Task: estimate the v2-sregTM result for Ti substituting for Al (site 2 of 5) in GaAl5As3Sb3 [Pm] (1 in 20).
Answer: M$_{tot}$ per cell 0.998 Bohr magnetons and highest spin magnetic moment among all atomic sites 0.830 Bohr magnetons

Q: What does DFT-r2SCAN give for substitutional Hf on the Mg site (Hf$_\text{Mg}$) in MgO (magnesia) [No. 225] (1 in 27)?
A: The M$_{tot}$ per cell is 1.926 Bohr magnetons.